{"formula": "Fe2O3(1 0 0)", "sg": "C2, #5", "xc": "learned potential, on a structure that it relaxed and DFT didn't", "O adsorption energy from a machine-learned potential (geometry optimized with that potential, not DFT) [eV]": 2.82, "ML-potential ΔE_ads(OH) on the ML-relaxed, not DFT-relaxed, structure [eV]": 0.57, "ML-potential ΔE_ads(OOH) on the ML-relaxed, not DFT-relaxed, structure [eV]": 4.00}